Simulation summary

- Cd₂HgS₃ (space group I4/mmm, no. 139): r2SCAN density of states N(E) averaged over approximately E_F ± 0.2 eV 0.157 states/eV per atom
- Zn₂GeO₄ (space group I-42d, no. 122), 2.5 GPa: GLLB-SC calculated minimum direct energy gap 4.211 eV [experiment: Zn2GeO4 (R-3) at ambient pressure: band gap 4.68 eV]
- Cd5Se3Te2 (space group R-3m): r2SCAN ρ_calc 6.971 g/cm3, average nearest-neighbour interatomic distance 2.901 Å, unit-cell edge length a 4.131 Å, cell parameter along the c axis 50.98 Å, mean Cd-site bond distance (CN = 6) 2.930 Å
- MgLi₂SiS₂Se₂ (space group Pm, no. 6), Pm-ordered, unlike-pair fraction 50%: PBEsol cell volume per atom 21.5 Å³ per atom
- Pb₃SnMgTe₅ (space group R3m, no. 160): PBEsol heat of formation -0.43 eV per atom
- LiTaO2 (space group P63/mmc): HSE12 calculated band gap E_g 2.95 eV
- Ba2LaAcO4Br2 (space group Amm2), on the lattice of Ba2LaAcO4I2: r2SCAN+rVV10 calculated minimum direct energy gap 3.501 eV
- C₄H₂₀B₄Cl₂N₂O₆ (space group P-1, no. 2), +0.8% [010] uniaxial strain: HSE06+D3 (remark: doubtful) harmonic average of the effective mass of holes over crystal directions 5.518 mₑ
- Ca2BiSbO6 (space group R-3): MACE-MPA-0 (machine-learned potential) heat of formation -2.22 eV per atom
- Pb₃Te₂Br₂ (space group C2/m, no. 12): PBEsol ρ_calc 6.748 g/cm3, average nearest-neighbour interatomic distance 3.060 Å, unit-cell edge length a 14.94 Å, lattice parameter b 4.512 Å, cell parameter along the c axis 7.798 Å, β (conventional cell) 103.9 degrees
- Ca₂Hf₂S₃O₃ (space group Fmm2, no. 42): HSE06 (remark: doubtful: it includes the strain energy of another functional's geometry) heat of formation -2.67 eV per atom
- NbRuMo₄ (space group Cmmm, no. 65): MS-B86bl calculated band gap E_g 0.00 eV
- Ba₂PtIrSb₂ (space group P-6m2, no. 187): r2SCAN (remark: without LO-TO splitting) highest Γ-point phonon frequency 191 cm⁻¹
- Zr4N3 (space group C2/m): BEEF-vdW cell volume per atom 14.0 Å³ per atom
- CuTePSe (space group R3m, no. 160): SCAN+rVV10 cell volume per atom 23.6 Å³ per atom
- CsRb₂Ag₃As₂ (space group R-3m, no. 166), under biaxial strain of -1.5% in the (0001) plane: HSE06 calculated band gap E_g 1.93 eV